First-principles data

Formula & System & Method & Remark & Gallium-69 contact hyperfine constant [MHz] & Anisotropic part (A∥ − a_iso)/2 of the ⁶⁹Ga hyperfine interaction [MHz] \\
\hline
gallium(III) nitride & pair made of a beryllium interstitial defect and substitutional lithium on the gallium site, charge +1, spin 1/2, about Cs symmetry, nucleus: Ga with 4 N at 1.93 to 1.95 Å, 1.95 Å from the atom with the most spin, mean of 2 alike & r2SCAN on HSE06 geometries & the isotropic part lacks core polarization; in a test radical the isotropic part was over 25% off the all-electron value & -99.0 & 2.12 \\